YAgAu<sub>2</sub>Al<sub>2</sub> (P-3m1, no. 164) by DFT (r2SCAN) => elastic constant C<sub>11</sub> 198 GPa, elastic constant C<sub>12</sub> 87.3 GPa, elastic constant C<sub>13</sub> 75.6 GPa, elastic constant C<sub>33</sub> 103 GPa, elastic constant C<sub>44</sub> 43.2 GPa, elastic constant C<sub>14</sub> -2.1 GPa